Simulation summary

hexagonal AgTlTe in P-6m2 by vdW-DF3-opt2 (remark: doubtful: it includes the strain energy of another functional's geometry) -> energy relative to the Pnma structure 41.26 meV/atom
Ni2In-type CaH2 in P63/mmc, started as Cmcm by PET-OMAD-S (machine-learned potential) -> energy relative to the Pnma structure 40.84 meV/atom
hexagonal yttrium scandate in P63/mmc by WC (remark: doubtful: it includes the strain energy of another functional's geometry) -> energy relative to the Pnma structure 22.72 meV/atom
anatase-type zirconium dioxide by rigid-ion Morse (force field) -> energy relative to the Pnma structure -148.6 meV/atom
orthorhombic hafnium monosilicide in Cmcm by vdW-DF3-opt2 (remark: doubtful: it includes the strain energy of another functional's geometry) -> energy relative to the Pnma structure 2.77 meV/atom
tetragonal tungsten phosphide in I41md by DFT-LDA (remark: doubtful: it includes the strain energy of another functional's geometry) -> energy relative to the Pnma structure 7.62 meV/atom
hexagonal HfPtSi in P-62m by DFT-LDA -> energy relative to the Pnma structure 60.06 meV/atom